## orthorhombic Cs2NaVTe4 [Fddd]
hybrid DFT (HSE06) results
calculated band gap Eg: 1.57 eV

## tetragonal Cu3Cd2In3Si4S16 [P-4]
hybrid DFT (HSE06) results
calculated band gap Eg: 2.62 eV

## orthorhombic barium bismuthate [Pnnm]
hybrid DFT (HSE06) results
calculated band gap Eg: 1.03 eV

## Li11Ti5O16 [P-1]
hybrid DFT (HSE06) results
calculated band gap Eg: 2.06 eV

## hexagonal Hf12HgTl2Pb4B6Bi3 [P-6m2]
r²SCAN+rVV10 results
calculated band gap Eg: 0.00 eV

## tetragonal Co9Pd2Al5Te2 [I4/mmm]
DFT (r2SCAN) results
calculated band gap Eg: 0.00 eV

## LuBiO4 [P2/c]
DFT (r2SCAN) results
calculated band gap Eg: 0.97 eV

## Cs3BO3 [R-3c]
hybrid DFT (HSE06) results
calculated band gap Eg: 2.81 eV